DFT results

| Compound | Case | Functional | Remark | avg. static dielectric constant κ | Static dielectric constant perpendicular to the film | a-axis static dielectric constant | Total (electronic + ionic) dielectric constant along b | c-axis static dielectric constant |
|---|---|---|---|---|---|---|---|---|
| perovskite (SrTiO3)_8 containing 4 substitutional Ba at Sr positions | one quasi-random cell, (110) film at -2% biaxial strain, space group Ama2, pseudocubic axes a ≤ b, single domain at 0 K and fixed strain | GGA-PBEsol | the same calculation in r2SCAN+rVV10 missed its lab check; for one orientation of the dopants; the cell is polar, so this may be a frozen ferroelectric's response; omits the quantum motion that keeps real SrTiO3 non-polar | 95.9 | 70.2 | 75.9 | 75.9 | 136 |